formula & symmetry & system & method & remark & surface energy [J/m2] \\
\hline
ReCs₂FBr₅(100) slab & I4mm & 7.5 Å thin film & r²SCAN & not the ground state & 0.10 \\